Computed values

We ran PBEsol on MgCo2 [P63/mmc] and found that its atomic volume is 13 Å³ per atom.
When a (010) slab of MnP₂V [Pmn2₁] (slab thickness = 5.3 Å) is calculated with PBEsol (remark: doubtful), the avg. NN distance r_NN is 2.310 Å, the film thickness (nucleus to nucleus) is 4.355 Å and the shortest interatomic contact is 2.303 Å.
We ran SevenNet-0 (machine-learned potential) on Cr₂Ge₆Mo [C222] and found that its atomic volume is 15 Å³ per atom.
We ran r²SCAN on the (001) surface of PtSn4 [Ccce] (6.4 Å film) and found that its surface energy σ is 0.6 J/m².
We ran PBEsol on a (100) slab of GaZr₂ [I4/mcm] (slab thickness = 9.9 Å) and found that its avg. NN distance r_NN is 2.735 Å, its film thickness (nucleus to nucleus) is 8.104 Å and its shortest interatomic contact is 2.694 Å.
When a sheet of MgHgI4 [P21/m] (2 layers) is calculated with MS2, the calculated electronic band gap is 2.1 eV.
When CN₃NbTi₃ [Cm] is calculated with MACE-MPA-0 (machine-learned potential), the arithmetic mean of the Voigt and Reuss shear moduli is 163.6 GPa and the Young's modulus (Voigt–Reuss–Hill average) is 407.0 GPa.
When a sheet of WMo2S6 [Cm] (1 layer) is calculated with PBE+D3(BJ), the ionisation energy is 5.8 eV.
When a sheet of alpha-MoO3 [Pnma] (2 layers) is calculated with LDA, the conduction-band effective mass is 0.48 m_e.
We ran rev-vdW-DF2 on bromine incorporated on the tellurium sublattice (BrTe) (site 5 of 7) in BiGeSb₃Te₇ [P3m1] (with 3.57% bromine) and found that its unit-cell edge length a is 4.346 Å, its unit-cell parameter c is 23.57 Å, its mean distance between the dopant and its 6 nearest neighbours is 3.159 Å and its relative variation of the volume per atom is 0.192 %.
When VNbO4 [Imm2] is calculated with optB88-vdW, the maximum site-projected spin moment is 1.612 μ_B.
We ran SevenNet-l3i5 (machine-learned potential) on CoGeNiSi [Pmc2₁] (remark: doubtful: it relaxed to a cell whose proportions differ from the given one's by over 8%; without LO-TO splitting) and found that its top zone-centre optical mode is 350 cm^-1.
We ran LDA on Cl₂H₄LiNaO₂ [Cmcm] (remark: doubtful: it includes the strain energy of another functional's geometry) and found that its heat of formation is -1.5 eV per atom.
We ran PBEsol on the (11-20) surface of CoNiSi4 [R-3m] (5.7 Å film) and found that its N(E) within ~0.2 eV of E_F is 0.581 states/eV per atom.
When a sheet of 4H-SnS2 [P63mc] (4 layers) is calculated with PBE+D3(BJ), the avg. NN distance r_NN is 2.582 Å, the thickness t measured between outermost atomic centres is 20.50 Å and the average layer-to-layer distance is 5.844 Å.
When a (100) slab of Cu₂Se₂Tl [I4/mmm] (slab thickness = 7.6 Å) is calculated with PBE (remark: doubtful: it includes the strain energy of another functional's geometry), the surface energy σ is 0.3 J/m².